compound & symmetry & system & theory & remark & result \\
\hline
aqueous half-reaction [MoOF2(OH)2]⁻ + H2O + H⁺ + e⁻ ⇌ [MoF2(OH)3(H2O)]⁻ & - & - & LC-ωPBE-D3(BJ)/SMD//B3LYP-D4 with no outer waters & the same calculation in ωB97M-V/SMD missed its lab check; the method's mean absolute error on like measurements is 0.44 V & standard reduction potential vs SHE -0.46 V \\
non-crystalline HfAl2O5 & - & reaction Al-O + H2O → Al-OH + H-O of one molecule with one Al-O bond, at one 1.77 Å bond picked as typical, with the attacked Al bonded to 4 O, and the leaving O to 2 Al and 1 Hf at angles of 113° and 142° to the bond, with the molecule beside it, before it reacts & r2SCAN+rVV10 & a learned potential made the glass; other bonds change too & distance from the attacked Al to the leaving O 1.74 Å; distance from the attacked Al to the molecule's O 2.65 Å; distance from the molecule's O to the transferred H 0.98 Å; distance from the leaving O to the transferred H 3.05 Å \\
Al & Fm-3m & Mg on Al's site at the intrinsic stacking fault on (111) & r2SCAN (VASP) & - & Bader charge of Mg (on the site nearest the fault plane) 1.5 e; shortest Mg-Al distance (on the site nearest the fault plane) 2.854 Å; displacement of Mg off its site (on the site nearest the fault plane) 0.02 Å; Bader charge of Mg (far from the fault) 1.5 e; shortest Mg-Al distance (far from the fault) 2.848 Å; displacement of Mg off its site (far from the fault) 0.00 Å \\
GaAs & - & V_Ga-O_As complex, charge 0, spin 1, about Cs symmetry, nucleus: As with 3 Ga at 2.44 to 2.47 Å, 3.61 Å from the atom with the most spin & hybrid DFT (HSE06) & the isotropic part lacks core polarization; in a test radical the isotropic part was over 25% off the all-electron value & principal ⁷⁵As hyperfine value (smallest in size) 200 MHz; principal ⁷⁵As hyperfine value (middle in size) 203 MHz; principal ⁷⁵As hyperfine value (largest in size) 380 MHz \\
h-BN & - & In_B defect & DD-RSH-CAM & - & distance from the In atom to its nearest neighbour, N (charge +1) 1.98 Å; displacement of the In atom from the lattice site (charge +1) 1.21 Å; distance from the In atom to its nearest neighbour, N (charge 0) 1.96 Å; displacement of the In atom from the lattice site (charge 0) 1.17 Å; distance from the In atom to its nearest neighbour, N (charge -2) 2.09 Å; displacement of the In atom from the lattice site (charge -2) 0.99 Å \\
heavily doped Si (Fd-3m) with Ga substituting for 1.56% of the host atoms (7.7×10²⁰ cm⁻³) & - & periodic array of neutral dopants, at the undoped r2SCAN lattice, no spin-orbit coupling & LAK on r2SCAN geometries & the same calculation in HSE06 missed its lab check & optical effective mass of the holes 0.385 m_e; unscreened plasma energy 1.67 eV \\
Tc–W pair (neutral atoms, isolated) & - & lowest electronic state found, classical scattering by the repulsive part of the potential, W striking Tc at rest, by laboratory energy & scalar-relativistic r2SCAN & not checked against measurements & nuclear stopping cross section (at 288 eV) 604 eV Å²; nuclear stopping cross section (at 863 eV) 1250 eV Å²; nuclear stopping cross section (at 2878 eV) 2500 eV Å²; nuclear stopping cross section (at 8633 eV) 4230 eV Å² \\
TiN & Fm-3m & type A step edge (close-packed, square-microfaceted) on the nitrogen-terminated (111) face, unreconstructed, one layer high, from the vicinal (335) surface with terraces 9.5 Å wide, lowest-energy edge termination in PBEsol at midway chemical potentials, whose least coordinated atom is N with 3 neighbours, with 0.33 fewer N atoms per period than the crystal and its terraces would have, mean over the N atoms with 3 neighbours within 2.53 Å & DFT (PBEsol) & - & outward displacement from the bulk site (normal to the vicinal surface) -0.20 Å; mean change in its bond lengths from the bulk -9.6 % \\
second transition state in the aqueous oxidation of the Ge-Ge bond of GeH(GeH3)F-GeH3 (a cluster model of germanium) by peracetic acid & - & 3 further explicit waters, etchant at 1 mol/L, multistep oxidation; at this point: Ge-O forms, Ge-Ge breaks and O-O breaks & B3LYP-D4/C-PCM & - & Ge-Ge distance (bond to the leaving group) 2.586 Å; magnitude of the imaginary frequency 466 cm-1 \\
GaN & - & Si_N defect, charge 0, spin 1/2, about C1 symmetry, nucleus: Ga with 3 N at 1.95 Å and 1 Si at 2.22 Å, 2.22 Å from the atom with the most spin & PBEsol on HSE06 geometries & - & quadrupole coupling eQVzz/h of ⁶⁹Ga -16.7 MHz; net spin on the atom (in its Voronoi cell) 0.002 electrons \\
titanium-doped ZrO2, monoclinic P21/c polymorph, 6.25% cation-site doping & - & clamped to the polar phase's (001) plane at +1% biaxial strain, in its own lowest orientation, one quasi-random Zr30Ti2O64 cell & r2SCAN+rVV10 & - & mean Bader charge of Ti 2.34 e; mean Bader charge of Zr 2.68 e; mean Bader charge of O -1.33 e \\
wurtzite-structure AlN containing 8.33 at.% calcium and 8.33 at.% zirconium relative to total cations & - & (0001) film at -2% biaxial strain, one quasi-random Al40Ca4Zr4N48 cell, single domain & DFT (LDA) & not checked against measurements & elastic constant C11 341 GPa; elastic constant C12 161 GPa; elastic constant C13 128 GPa; elastic constant C33 324 GPa; elastic constant C44 83 GPa \\
polar orthorhombic Hf0.5Zr0.5O2 (space group 29) with cation-site Er at 6.25% and compensating O vacancies on 1.56% of the O sublattice & - & (111) film at 0% biaxial strain, one quasi-random Hf15Zr15Er2O63 cell, single domain, axis 1 the long one and 3 along the polarization as counted from fluorite & DFT (r2SCAN) & not checked against measurements & elastic constant C11 357 GPa; elastic constant C22 387 GPa; elastic constant C33 386 GPa; elastic constant C23 128 GPa; elastic constant C13 109 GPa; elastic constant C12 141 GPa \\
monoclinic ZrO2 & P2_1/c & Zr_i defect, charge +1, spin 1/2, about C1 symmetry, nucleus: Zr with 7 O at 2.13 to 2.29 Å and 1 Zr at 2.76 Å, 2.76 Å from the atom with the most spin & PBEsol on HSE06 geometries & hardly checked against measurements for such a metal; the orbital term is left out, and may be large; the isotropic part lacks core polarization & axial ⁹¹Zr hyperfine coupling b (A∥ = a + 2b) -12.1 MHz \\
amorphous In-Zn mixed oxide with a molar In-to-Zn ratio of 1:5 & - & O atom (of a hydroxyl; neighbours Zn at 2.01 Å (which has 4 O), Zn at 2.08 Å (5 O), In at 2.25 Å (5 O); H at 0.991 Å; 0.99 Å from the defect) at interstitial H (charge +1; as a hydroxyl; nearest metals Zn at 2.4 Å, In at 2.8 Å, Zn at 2.8 Å, Zn at 2.8 Å and In at 2.9 Å) & DFT (r2SCAN) & such values missed their lab check; a learned potential made the glass; includes a lasting rearrangement of the glass & quadrupole coupling C_Q of ¹⁷O -4.64 MHz; field-gradient asymmetry η 0.26 \\
wurtzite-structure ZnO with 25% of its cation sites occupied by Cd & - & (0001) film at +1% biaxial strain, one quasi-random Zn36Cd12O48 cell & DFT (PBEsol) & not checked against measurements; the gap is narrow, which makes responses unsure & electromechanical coupling kt² 10.8 % \\